We ran r2SCAN+rVV10 on SnBeSb2 (space group I-42d) (temperature: 300 K) and found that its 50% thermal conductivity accumulation frequency is 30 1/cm and its 90% thermal conductivity accumulation frequency is 76 1/cm.
When Bi2Ni4Ti3Sb2 (space group I-42m) (temperature: 600 K) is calculated with r2SCAN, the 50% thermal conductivity accumulation frequency is 45 1/cm and the 90% thermal conductivity accumulation frequency is 103 1/cm.
When GaS2 (space group P-1) (temperature: 600 K) is calculated with r2SCAN+rVV10, the 50% thermal conductivity accumulation frequency is 54 1/cm and the 90% thermal conductivity accumulation frequency is 125 1/cm.
When Y2HfO5 (space group Pnma) (at 300 K) is calculated with r2SCAN, the 50% thermal conductivity accumulation frequency is 52 1/cm and the 90% thermal conductivity accumulation frequency is 159 1/cm.
We ran r2SCAN on delafossite CuYO2 (space group R-3m) (temperature: 300 K) and found that its 50% thermal conductivity accumulation frequency is 55 1/cm and its 90% thermal conductivity accumulation frequency is 145 1/cm.
When GaZn2O2N (space group Cmc21) (temperature: 300 K) is calculated with r2SCAN, the 50% thermal conductivity accumulation frequency is 65 1/cm and the 90% thermal conductivity accumulation frequency is 145 1/cm.
We ran r2SCAN on Zn7Ba2F18 (space group P-1) (temperature: 300 K) and found that its 50% thermal conductivity accumulation frequency is 42 1/cm and its 90% thermal conductivity accumulation frequency is 141 1/cm.
When luzonite-type In0.25Ga0.75P (temperature: 300 K) is calculated with r2SCAN, the 50% thermal conductivity accumulation frequency is 58 1/cm and the 90% thermal conductivity accumulation frequency is 102 1/cm.
We ran r2SCAN on SnNb2O6 (space group C2/c) (at 300 K) and found that its 50% thermal conductivity accumulation frequency is 57 1/cm and its 90% thermal conductivity accumulation frequency is 343 1/cm.
We ran r2SCAN on SnHgCu2S4 (space group I-42m) (temperature: 300 K) and found that its 50% thermal conductivity accumulation frequency is 30 1/cm and its 90% thermal conductivity accumulation frequency is 97 1/cm.
We ran r2SCAN+U on HfNiF6 (space group R-3) (temperature: 300 K) and found that its 50% thermal conductivity accumulation frequency is 60 1/cm and its 90% thermal conductivity accumulation frequency is 174 1/cm.
We ran r2SCAN+rVV10 on SiAsS (space group P-1) (at 600 K) and found that its 50% thermal conductivity accumulation frequency is 52 1/cm and its 90% thermal conductivity accumulation frequency is 154 1/cm.